Calculated properties

[rev-vdW-DF2] Pb2BiO2 in C2/m: calculated band gap = 0.5 eV
[r²SCAN, of the electrons alone] Cs3LaI4Br2 in P-4: birefringence = 0.028, refractive index = 1.805
[r²SCAN+rVV10] TlPbCl3 in Cmcm: volume = 30 Å³/atom
[r²SCAN+rVV10] LuAgTe2 in P-421m: bulk modulus = 51 GPa, shear modulus = 25 GPa, Young's modulus = 65 GPa
[r²SCAN] Li₄BaSb₂ in R3̄m: volume = 25 Å³/atom
[r²SCAN+D4] Ag₂HgSI₂ in Cmc2₁: formation energy = -0.3 eV/atom
[HSE06] SrHfN₂ in P6₃/mmc: calculated band gap = 1.4 eV
[r²SCAN+rVV10 with independent particles and HSE06's gap, at 589 nm] YHfO₂N in R3m, gap: HSE06, wavelength: 589, thickness: 500: refractive index at 589 nm, if that lies below the direct gap = 2.22, birefringence at 589 nm, if that lies below the direct gap = 0.130
[r²SCAN+rVV10, for the best-conducting or the mean polarisation] Nb₄C₂SCl₂ in R3m: energy of the lowest plasmon for the best-conducting or the mean polarisation = 2.77 eV
[r²SCAN] LiAsTe₂ in Cc: mean electron effective mass = 0.33 m_e
[r²SCAN+rVV10] YF₃ (yttrium(III) fluoride) in R3̄c: calculated band gap = 7.3 eV
[r²SCAN+rVV10] KTi3Bi5 in P6/mmm: volume = 29 Å³/atom
[r²SCAN+rVV10] CsGe2F7 in P2: highest vibration at Γ, without the longitudinal shift = 700 cm⁻¹, strongest Raman line between 120 and 400 cm⁻¹ = 157 cm⁻¹, scattering efficiency of the strongest Raman line between 120 and 400 cm⁻¹ = 52.4 10⁻⁹ per cm and steradian, scattering efficiency of all the Raman lines between 120 and 400 cm⁻¹, longitudinal ones aside = 155.1 10⁻⁹ per cm and steradian, share of the strongest Raman line between 120 and 400 cm⁻¹ in the spectrum's area = 22 %
[r²SCAN+rVV10] Tl₂Te₂Br in I4/mmm: width of the clear window above the lowest plasmon = 0.04 eV, width of the hyperbolic range of photon energy = 2.11 eV, chroma C* = 48, lightness L* = 79, redness a* = 0.00, yellowness b* = 48
[PBEsol] TlAgHfTe₃ in P2₁/m (remark: without LO-TO splitting): highest zone-center phonon frequency = 173 cm-1
[G0W0 with spin-orbit coupling] kotoite-type cadmium orthoborate: calculated band gap = 3.9 eV
[r²SCAN] Th₂SeS₂ in C2/m: density = 7.03 g/cm³, energy above competing phases = 142 meV/atom, cohesive energy = 6.07 eV/atom, states at Fermi level = 0.68 per eV per atom
[time-dependent LDA] EuZnCl4 in I41/a: main peak of electron energy loss by TDDFT = 22.0 eV
[r²SCAN] C15 CaPt₂ in Fd3̄m: share of sunlight that a flat surface absorbs = 37 %, plasmonic quality −ε1/ε2 at 633 nm = 0.39, reflectance at 633 nm = 59 %, transmittance of daylight through a film 10 nm thick = 28 %
[r²SCAN] SrVO₃F in Pnma: volume = 13 Å³/atom
[r²SCAN] SrLuTcH6 in P63mc: net magnetic moment = 0.0 μB/atom
[r²SCAN, for the best-conducting or the mean polarisation] YSeS in P4/nmm: energy of the lowest plasmon for the best-conducting or the mean polarisation = 2.59 eV
[LDA] BC2N in Pmm2: depth of absorption at 30.4 nm by TDDFT = 23.7 nm, depth of absorption at 58.4 nm by TDDFT = 4.5 nm, reflectance at 30.4 nm by TDDFT = 3.83 %, reflectance at 58.4 nm by TDDFT = 36.0 %
[r²SCAN] Na₂CaCdAs₂ in Pmc2₁: formation energy = -0.8 eV/atom